Computed values

Calculations on a nearest-neighbor Zr(Hf)–Ca(Hf) pair in monoclinic HfO2 [P21/c] (charge -1, spin 1/2, about C1 symmetry, nucleus: Hf with 7 O at 2.04 to 2.24 Å, 3.2 Å from the atom with the most spin) with hybrid DFT (HSE06) (remark: this charge is never the stable one; the isotropic part lacks core polarization) yield a hafnium-177 hyperfine interaction tensor eigenvalue closest to zero of -5.42 MHz, an intermediate-magnitude principal value of the ¹⁷⁷Hf hyperfine tensor of -5.45 MHz and a principal component of A(¹⁷⁷Hf) with the largest absolute value of -6.10 MHz.